DFT results

crystal  space group  case  method  remark  volume [Å³/atom]
Pb4Sn2Se5Te  P3m1  at 4 GPa  r²SCAN  -  27.6
ScMn2Ga5  I4/mmm  spins ferromagnetic  PBEsol  -  14.7
Nb4ZrC3  P63/mmc  -  PBEsol  -  13.5
W3S2  I4/mmm  -  vdW-DF2  -  18.4
Co4Pd3  I4/mmm  -  EAM (force field)  -  12.9
SnMo3S2Se6  P3m1  -  GFN1-xTB (tight binding)  doubtful: it relaxed to a cell whose proportions differ from the given one's by over 8%  19.3
BaGdS2  R-3m  -1.2% (0001) biaxial strain  PET-OMat-S (machine-learned potential)  -  26.6
Hf4ZrN4  I4/m  -  PBEsol  -  12.8